Ga$_3$BN$_4$ (#8) by r²SCAN+rVV10 => mass per unit volume 5.80 g/cm³, decomposition energy ΔE$_d$ (compound minus competing phases) 259 meV/atom, cohesive energy per atom 4.95 eV/atom
Pr$_2$GeS (#166) by r²SCAN => mass per unit volume 5.93 g/cm³, decomposition energy ΔE$_d$ (compound minus competing phases) 29 meV/atom, electronic density of states at the Fermi level N(E$_F$) 0.20 per eV per atom
Mg$_8$CdZn$_3$Te$_{12}$ (#1) by r²SCAN+rVV10 => mass per unit volume 4.38 g/cm³, decomposition energy ΔE$_d$ (compound minus competing phases) 12 meV/atom, cohesive energy per atom 2.97 eV/atom
SrCaTiNbO$_6$ (#216) by r²SCAN+rVV10 => mass per unit volume 4.95 g/cm³, decomposition energy ΔE$_d$ (compound minus competing phases) 50 meV/atom, cohesive energy per atom 6.60 eV/atom, electronic density of states at the Fermi level N(E$_F$) 0.21 per eV per atom
PtSiSb (#61) by r²SCAN => mass per unit volume 9.79 g/cm³, decomposition energy ΔE$_d$ (compound minus competing phases) -23 meV/atom, cohesive energy per atom 4.82 eV/atom
Mg8Hg3ReS12 (P1) by r²SCAN => mass per unit volume 4.04 g/cm³, decomposition energy ΔE$_d$ (compound minus competing phases) 207 meV/atom, cohesive energy per atom 3.45 eV/atom
Tb$_3$AlC (#221) by r²SCAN+rVV10 => mass per unit volume 7.33 g/cm³, decomposition energy ΔE$_d$ (compound minus competing phases) -59 meV/atom, electronic density of states at the Fermi level N(E$_F$) 0.16 per eV per atom
Zr$_5$Sn$_3$C (#193) by r²SCAN => mass per unit volume 7.51 g/cm³, decomposition energy ΔE$_d$ (compound minus competing phases) -20 meV/atom, cohesive energy per atom 5.84 eV/atom, electronic density of states at the Fermi level N(E$_F$) 0.64 per eV per atom
Nd$_2$N (#166) by r²SCAN+rVV10 => mass per unit volume 6.95 g/cm³, decomposition energy ΔE$_d$ (compound minus competing phases) 47 meV/atom, electronic density of states at the Fermi level N(E$_F$) 0.36 per eV per atom
As2Te2Se (R-3m) by r²SCAN+rVV10 => mass per unit volume 6.03 g/cm³, decomposition energy ΔE$_d$ (compound minus competing phases) 2 meV/atom, cohesive energy per atom 2.82 eV/atom
Mo$_2$CuAl$_5$ (#123) by r²SCAN => mass per unit volume 5.59 g/cm³, cohesive energy per atom 4.45 eV/atom, electronic density of states at the Fermi level N(E$_F$) 0.10 per eV per atom
AgGaGeSe$_4$ (#82) by r²SCAN+rVV10 => mass per unit volume 5.41 g/cm³, decomposition energy ΔE$_d$ (compound minus competing phases) -15 meV/atom, cohesive energy per atom 3.45 eV/atom; vs expt.: AgGaGeSe4 (tetragonal, I-42d): density = 5.389 g/cm³ (calculated from X-ray cell)
Zn$_{16}$O$_{15}$Se (#8) by r²SCAN => mass per unit volume 5.76 g/cm³, decomposition energy ΔE$_d$ (compound minus competing phases) 35 meV/atom, cohesive energy per atom 3.70 eV/atom
AgIn$_5$Te$_8$ (#111) by r²SCAN+rVV10 => mass per unit volume 5.78 g/cm³, decomposition energy ΔE$_d$ (compound minus competing phases) -4 meV/atom, cohesive energy per atom 3.00 eV/atom
Li4CrO4 (Cmcm) by r²SCAN+U => mass per unit volume 2.76 g/cm³, decomposition energy ΔE$_d$ (compound minus competing phases) 17 meV/atom
TiVSiC (#164) by r²SCAN => mass per unit volume 4.80 g/cm³, decomposition energy ΔE$_d$ (compound minus competing phases) 66 meV/atom, cohesive energy per atom 6.12 eV/atom, electronic density of states at the Fermi level N(E$_F$) 0.38 per eV per atom
Sc$_2$Mg (#63) by r²SCAN => mass per unit volume 2.64 g/cm³, decomposition energy ΔE$_d$ (compound minus competing phases) 6 meV/atom, cohesive energy per atom 3.28 eV/atom, electronic density of states at the Fermi level N(E$_F$) 0.88 per eV per atom
BaIn$_2$Te$_4$ (#66) by r²SCAN+rVV10 => mass per unit volume 5.49 g/cm³, decomposition energy ΔE$_d$ (compound minus competing phases) -56 meV/atom, cohesive energy per atom 3.44 eV/atom
TaPd$_6$Cu$_5$ (#65) by r²SCAN => mass per unit volume 11.47 g/cm³, decomposition energy ΔE$_d$ (compound minus competing phases) 4 meV/atom, cohesive energy per atom 4.58 eV/atom, electronic density of states at the Fermi level N(E$_F$) 0.29 per eV per atom
Na$_2$GeTeO$_6$ (#163) by r²SCAN => mass per unit volume 4.67 g/cm³, decomposition energy ΔE$_d$ (compound minus competing phases) 20 meV/atom, cohesive energy per atom 4.20 eV/atom
Ti$_3$SiC (#221) by r²SCAN => mass per unit volume 4.38 g/cm³, cohesive energy per atom 5.90 eV/atom, electronic density of states at the Fermi level N(E$_F$) 0.868 per eV per atom
HoCoGa$_3$Ge (#107) by GGA-PBEsol => mass per unit volume 8.37 g/cm³, decomposition energy ΔE$_d$ (compound minus competing phases) 17 meV/atom, electronic density of states at the Fermi level N(E$_F$) 0.27 per eV per atom
ZnBeSi2N4 (I-4) by r²SCAN => mass per unit volume 4.18 g/cm³, decomposition energy ΔE$_d$ (compound minus competing phases) 51 meV/atom, cohesive energy per atom 5.35 eV/atom
CaV3O8 (P21/m) by r²SCAN+U => mass per unit volume 3.08 g/cm³, decomposition energy ΔE$_d$ (compound minus competing phases) 57 meV/atom